When the etch step (*Ge)GeF3 + HF(g) → *GeH + GeF4(g) (HF breaking the last Ge-Ge back bond; once the site has reacted with 2 HF) on Ge(111) with a monolayer of H (one on each outermost Ge atom) (simulation cell of 1.25 nm²) is calculated with HSE06-D3(BJ)//r2SCAN+rVV10 with a ωB97M-V cluster correction (remark: not checked against measurements), the adsorption energy before reaction (negative if bound) is -0.37 eV. We ran scalar-relativistic r2SCAN on a free pair of neutral sodium and krypton atoms (spin treatment: unrestricted, state: lowest found) and found that its expectation value of S² (1.1 Å apart) is 0.75, its expectation value of S² (1.2 Å apart) is 0.75, its expectation value of S² (1.3 Å apart) is 0.75, its expectation value of S² (1.4 Å apart) is 0.75, its expectation value of S² (1.5 Å apart) is 0.75 and its expectation value of S² (1.6 Å apart) is 0.75. When the reaction Mo((CH3)3CN)2(NH3)* → Mo((CH3)3CN)(NH3)* + (CH3)3CN* on Mo/N-terminated β-Mo2N(001) is calculated with r2SCAN+rVV10//rev-vdW-DF2 (remark: this method puts whole depositions too far uphill; the program warned about an electronic state), the reaction energy (each species adsorbed separately) is 0.61 eV. We ran r2SCAN+rVV10 on a nonpolar o-phase (Pbcn) ZrO2 (001) film with 2 layers of metal ions and vacuum on both sides (Miller indices referred to a 5.0 × 5.6 × 5.2 Å cell, clean surface) (remark: this method missed its lab check; the Pbcn crystal isn't quite a minimum; the film left that phase as it relaxed, and what it became depends on the search) and found that its change from the bulk in the spacing between cation layers 1 and 2 (counted from the surface, mean of both faces) is 6.8 %. When MoOCl4 adsorbed on a full inhibitor layer of butanal (bound by butanal → C4H7O* + ½ H2; 4.0 per nm²) on pristine W(110) (A = 1.48 nm² per cell) is calculated with rev-vdW-DF2//r2SCAN+rVV10 (remark: not checked against measurements; it binds more strongly between the inhibitors; the adsorbed precursor is ionized, so this holds only at about one per cell), the molecular adsorption energy (negative if bound) is -1.06 eV. When a Ga atom (bonded to 5 O; 3.89 Å from the defect) at an O vacancy holding one H (charge -1; as H on metal; the missing O was bonded to 2 Ga and 2 Zn; nearest metals Ga at 1.4 Å, Ga at 1.7 Å, Ga at 2.1 Å, Ga at 3.0 Å and Ga at 3.6 Å) in amorphous Ga-Zn oxide (Ga:Zn = 5:1) is calculated with HSE06 on r2SCAN geometries (remark: such values missed their lab check; a learned potential made the glass; metals trap two of the electrons, and in HSE06 such forms are almost never as stable as charge +1), the quadrupole coupling C_Q of ⁷¹Ga is 14.0 MHz. When the reaction Ge2H6(g) → Ge2H5* + H* (dissociative adsorption) at two top atoms that surface each other across a trough (bare Si and bare Si) on H-covered Si(110) surface, apart from the reacting sites (A = 1.25 nm² per surface cell) is calculated with rev-vdW-DF2//r2SCAN+rVV10 (remark: r2SCAN+rVV10 missed its lab check on barriers; a barrierless path may exist), the activation barrier (from the adsorbed state) is 0.04 eV, the transition-state energy (relative to the separated reactants) is -0.46 eV, the reverse barrier is 2.17 eV and the overall barrier (largest rise from any state to a later one) is 0.04 eV. We ran CCSD(T)//PBE0-D3(BJ) on the gas-phase reaction TeH(NHMe) → Te + MeNH2 (remark: not checked against measurements; the products need a change of spin) and found that its activation enthalpy at 298 K (one step) is 141.9 kJ/mol. We ran HSE06 on r2SCAN geometries on a Ga atom (bonded to 4 O; 3.16 Å from the defect) at interstitial H (charge +1; as a hydroxyl; nearest metals In at 2.6 Å, Ga at 2.8 Å, In at 2.8 Å, Ga at 3.0 Å and Ga at 3.0 Å) in indium gallium oxide (amorphous, 1 In per 1 Ga) (remark: such values missed their lab check; a learned potential made the glass) and found that its quadrupole coupling C_Q of ⁷¹Ga is 20.4 MHz. When a free pair of neutral lithium and chlorine atoms (lowest potential curve found, separated-atom asymptote set to zero) is calculated with scalar-relativistic PBE0 (remark: not checked against measurements), the interaction energy (0.25 Å apart) is 856.4 eV, the interaction energy (0.3 Å apart) is 597.6 eV, the interaction energy (0.35 Å apart) is 424.9 eV, the interaction energy (0.4 Å apart) is 306.4 eV, the interaction energy (0.45 Å apart) is 224.2 eV and the interaction energy (0.5 Å apart) is 166.7 eV. When the gas-phase ligand exchange Pt(CH3)3Cp + AlH3 → PtH(CH3)2Cp + AlH2(CH3) is calculated with transition-state theory with Eckart tunneling on PW6B95-D3(BJ)//ωB97X-D3(BJ) (remark: not checked against measurements), the log10 of the rate constant in cm³ molecule⁻¹ s⁻¹ (100 °C, high-pressure limit) is -19.2, the log10 of the rate constant in cm³ molecule⁻¹ s⁻¹ (200 °C, high-pressure limit) is -18.3, the log10 of the rate constant in cm³ molecule⁻¹ s⁻¹ (300 °C, high-pressure limit) is -17.6 and the log10 of the rate constant in cm³ molecule⁻¹ s⁻¹ (400 °C, high-pressure limit) is -17.1. We ran DFT-PBEsol on sphalerite-type AlN with B occupying 25% of the cation sublattice (relaxed lattice parameters and positions (zero stress), one Al36B12N48 SQS, no configurational averaging) (remark: not checked against measurements) and found that its energy relative to the wurtzite phase is 64.3 meV per formula unit. We ran HSE06 (partly with r2SCAN force constants) + T-matrix and Boltzmann transport on Ni at an interstitial site in AlAs (neutral charge state, defect density 1×10²⁰ cm⁻³) (remark: the same calculation in r2SCAN missed its lab check; rough, as an atom is too loosely held to be harmonic) and found that its reduction of the lattice thermal conductivity at 300 K is 63 % and its added thermal resistivity at 300 K is 17 m K/kW. When Li on Hf's site at the I2 stacking fault on (0001) in Hf (space group P63/mmc) is calculated with RPBE on r2SCAN geometries (remark: not checked against measurements), the segregation energy (on the site nearest the fault plane, negative if bound) is -0.084 eV. We ran PBE0-D3(BJ) on r2SCAN+rVV10 geometries on the reaction Si-Si + HF → Si-F + H-Si of one molecule with one Si-Si bond in amorphous SiO_x (x = 1.75) in a supercell of composition Si40O70 (at one 2.35 Å bond picked for a low product, with the attacked Si bonded to 3 O and 1 Si, and the leaving Si to 3 O and 1 Si at angles of 106°, 111° and 113° to the bond) (remark: not checked against measurements; the glass is a bond-switching model) and found that its energy of the molecule beside the bond before it reacts (relative to the free gas and the empty glass) is -0.40 eV. When tetragonal Zr2Zn (space group I4/mmm, no. 139) is calculated with rev-vdW-DF2 (remark: not checked against measurements; has imaginary modes), the harmonic free energy of formation at 200 °C is -0.181 eV/atom, the harmonic free energy of formation at 300 °C is -0.180 eV/atom and the harmonic free energy of formation at 400 °C is -0.180 eV/atom. When the electron-induced loss of a singly charged fluorine cation from gas-phase SeOF leaving neutral SeO and 2 free electrons is calculated with PBE0-D3(BJ)//ωB97X-D3(BJ) (remark: not checked against measurements), the thermochemical threshold energy at 0 K is 20.79 eV. We ran r2SCAN+rVV10 on the reaction O-H* + Ru(C6H6)(chd) → O-Ru(C6H6)(chd·H)* (Ru(C6H6)(chd) = (benzene)(1,3-cyclohexadiene)ruthenium) on amorphous Al2O3 with 7.2 OH per nm² (1.11 nm² cell) (remark: this method missed its lab check on barriers; a lower path may exist; includes a surface proton's move; one patch of a glass that a learned potential made; other bonds change too; the slab has a lower form) and found that its activation barrier (from the adsorbed state) is 0.83 eV. We ran ωB97M-V//PBE0-D3(BJ) on the gas-phase reaction ZnEt2 → ZnEt + Et (remark: this method missed its lab check; may be wrong, to judge by measurements) and found that its bond dissociation enthalpy at 298 K is 275.3 kJ/mol, its Gibbs energy of reaction at 298 K and 1 bar is 222 kJ/mol, its Gibbs energy of reaction at 500 K and 1 bar is 184 kJ/mol and its Gibbs energy of reaction at 700 K and 1 bar is 147 kJ/mol. When the gas-phase reaction BCl3(NHMe2) → BCl3 + HNMe2 is calculated with ωB97M(2)//PBE0-D3(BJ) (remark: this method missed its lab check), the bond dissociation enthalpy at 298 K is 138.2 kJ/mol. When Ti substituting for Co at the coincidence interface of Si-terminated CoSi2(111) with β-Si3N4(0001) (substituting on the most compressed Co site, one solute atom per 0.49 nm², matched at 4:1 surface cells, rotated by 0°, Si3N4 strained by -1.2% and -1.2%) is calculated with DFT (r2SCAN) (remark: not checked against measurements; an idealized interface, with no sites tried inside the Si3N4; the solute relaxes over 1 Å off that site), the segregation energy from a substitutional site in bulk CoSi2 (negative if bound) is -0.08 eV. We ran DFT (LDA) on Gd-doped tetragonal (P42/nmc) ZrO2 with Gd on 12.5% of cation sites and compensating vacancies on 3.12% of O sites (epitaxial constraint: polar phase (001), biaxial strain -2%, orientation of lowest energy for this phase, 1 SQS, Zr28Gd4O62) (remark: not checked against measurements) and found that its mean optical permittivity is 5.44. When the asymmetric 52.2° grain boundary (3 -4 0)/(2 -11 10) (Σ75) in CsCl-type RuAl is calculated with r2SCAN + Landauer transport (remark: this method missed its lab check on pure metals' clean boundaries), the specific resistance is 1.34 fΩ m², the mean electron reflection probability (incident from the (3 -4 0) grain) is 64.5 %, the mean electron reflection probability (incident from the (2 -11 10) grain) is 64.6 % and the Landauer conductance per area is 0.4818 ×10¹⁵ S/m². When a 5-layer stack of WS2 in AbA CaC AbA BcB CaC stacking (sites labeled bottom to top, uppercase for anions and lowercase for cations) is calculated with r2SCAN+rVV10 (remark: not checked against measurements), the conduction band minimum relative to the vacuum above (at 0.53 of the way from Γ to K) is -4.174 eV, the share of the conduction band minimum on layer 1 from the bottom is 14 %, the share of the conduction band minimum on layer 2 from the bottom is 42 %, the share of the conduction band minimum on layer 3 from the bottom is 30 %, the share of the conduction band minimum on layer 4 from the bottom is 11 % and the share of the conduction band minimum on layer 5 from the bottom is 2 %.